Computed values

HSE06 predicts that a vacancy of Si in ZrSiO4 (space group I41/amd) (charge 0, spin 1, about C1 symmetry, nucleus: Si with 4 O at 1.62 to 1.64 Å, 3.07 Å from the atom with the most spin) (remark: a lower, rearranged state exists; the state is in doubt; the isotropic part lacks core polarization) has a ²⁹Si principal hyperfine coupling constant (smallest in magnitude) of -0.35 MHz, a ²⁹Si hyperfine parameter A2 (principal values ordered by magnitude) of 0.85 MHz and a ²⁹Si HF tensor principal value Aii (largest in magnitude) of 0.90 MHz.
HSE06 predicts that substitutional Pt on the Si site in 4H-SiC (space group P6₃mc, No. 186) (4H polytype, charge -1, spin 3/2, on the hexagonal site of Si, about C3v symmetry, nucleus: Si with 4 C at 1.84 to 1.90 Å, 3.09 Å from the atom with the most spin, mean of 6 alike) (remark: the isotropic part lacks core polarization) has a ²⁹Si principal hyperfine coupling constant (smallest in magnitude) of -1.24 MHz, a ²⁹Si hyperfine parameter A2 (principal values ordered by magnitude) of -1.44 MHz and a ²⁹Si HF tensor principal value Aii (largest in magnitude) of -2.14 MHz.
HSE06 gives substitutional Hf on the Si site next to substitutional Hf on the Si site in beta-Si₃N₄ (charge -1, spin 1/2, about C1 symmetry, nucleus: Si with 4 N at 1.68 to 1.75 Å, 3.0 Å from the atom with the most spin) (remark: the isotropic part lacks core polarization) a ²⁹Si principal hyperfine coupling constant (smallest in magnitude) of 0.01 MHz, a ²⁹Si hyperfine parameter A2 (principal values ordered by magnitude) of 0.38 MHz and a ²⁹Si HF tensor principal value Aii (largest in magnitude) of -8.71 MHz.
HSE06 predicts that substitutional La on the Hf site next to substitutional P on the Si site in zircon-type HfSiO₄ (charge +1, spin 1/2, about C2v symmetry, nucleus: Si with 4 O at 1.61 to 1.62 Å, 1.62 Å from the atom with the most spin) (remark: the isotropic part lacks core polarization) has a ²⁹Si principal hyperfine coupling constant (smallest in magnitude) of 14.2 MHz, a ²⁹Si hyperfine parameter A2 (principal values ordered by magnitude) of 14.5 MHz and a ²⁹Si HF tensor principal value Aii (largest in magnitude) of 14.7 MHz.
HSE06 predicts that substitutional Al on the Si site next to substitutional Al on the Si site in sinoite (Si₂N₂O) (charge -1, spin 1/2, about C1 symmetry, nucleus: Si with 1 O at 1.62 Å and 3 N at 1.71 to 1.73 Å, 1.73 Å from the atom with the most spin) (remark: the isotropic part lacks core polarization) has a ²⁹Si principal hyperfine coupling constant (smallest in magnitude) of 30.3 MHz, a ²⁹Si hyperfine parameter A2 (principal values ordered by magnitude) of 31.5 MHz and a ²⁹Si HF tensor principal value Aii (largest in magnitude) of 31.7 MHz.
HSE06 predicts that Ga on Si's site next to interstitial H in zinc-blende SiGe (space group F-43m) (an ordered alloy, charge -1, spin 1/2, about Cs symmetry, nucleus: Si with 4 Ge at 2.39 to 2.40 Å, 8.23 Å from the atom with the most spin, mean of 2 alike) (remark: this charge is never the stable one; probably depends on the cell's size; the isotropic part lacks core polarization) has a ²⁹Si principal hyperfine coupling constant (smallest in magnitude) of -26.6 MHz, a ²⁹Si hyperfine parameter A2 (principal values ordered by magnitude) of -27.2 MHz and a ²⁹Si HF tensor principal value Aii (largest in magnitude) of -30.4 MHz.
HSE06 predicts that substitutional Si on the Hf site next to substitutional Ti on the Hf site in monoclinic HfO₂ (charge +1, spin 1/2, about C1 symmetry, nucleus: Si with 5 O at 1.70 to 1.88 Å, part of the defect, 1.77 Å from the atom with the most spin) (remark: a lower, rearranged state exists; the isotropic part lacks core polarization) has a ²⁹Si principal hyperfine coupling constant (smallest in magnitude) of 16.2 MHz, a ²⁹Si hyperfine parameter A2 (principal values ordered by magnitude) of 17.6 MHz and a ²⁹Si HF tensor principal value Aii (largest in magnitude) of 18.0 MHz.
HSE06 predicts that substitutional S next to substitutional Si in Ge (at the measured lattice, charge +1, spin 1/2, about Cs symmetry, nucleus: Si with 1 S at 2.26 Å and 3 Ge at 2.39 to 2.43 Å, part of the defect, 4.2 Å from the atom with the most spin) (remark: the isotropic part lacks core polarization) has a ²⁹Si principal hyperfine coupling constant (smallest in magnitude) of 0.94 MHz, a ²⁹Si hyperfine parameter A2 (principal values ordered by magnitude) of 1.13 MHz and a ²⁹Si HF tensor principal value Aii (largest in magnitude) of -2.21 MHz.
HSE06 gives Bi on Si's site next to a vacancy of Si in diamond cubic Si (space group Fd-3m) (charge +1, spin 1, about Cs symmetry, nucleus: Si with 4 Si at 2.35 to 2.36 Å, 3.82 Å from the atom with the most spin, mean of 4 alike) (remark: the ground state is unsure; the isotropic part lacks core polarization) a ²⁹Si principal hyperfine coupling constant (smallest in magnitude) of -8.50 MHz, a ²⁹Si hyperfine parameter A2 (principal values ordered by magnitude) of -8.84 MHz and a ²⁹Si HF tensor principal value Aii (largest in magnitude) of -14.8 MHz.
HSE06 predicts that substitutional Si on the Zr site next to substitutional Ti on the Zr site in monoclinic ZrO₂ (space group P2₁/c, No. 14) (charge -1, spin 1/2, about C1 symmetry, nucleus: Si with 4 O at 1.64 to 1.71 Å and 1 Ti at 2.84 Å, part of the defect, 2.84 Å from the atom with the most spin) (remark: the isotropic part lacks core polarization) has a ²⁹Si principal hyperfine coupling constant (smallest in magnitude) of -4.36 MHz, a ²⁹Si hyperfine parameter A2 (principal values ordered by magnitude) of -4.67 MHz and a ²⁹Si HF tensor principal value Aii (largest in magnitude) of -6.37 MHz.